Calculated properties

C dangling bond (backed by three Si) with added OH near the interface of SiO2 on the polar faces of 4H-SiC, C-face (000-1) 4H-SiC under study at interface 2 with SiO2, defect depth 0.9 Å in the 4H-SiC by hybrid DFT (HSE06) (remark: one site in one model; this method missed its lab check) -> C-13 A_iso for the atom with the most unpaired spin in the +1 charge state 12.4 MHz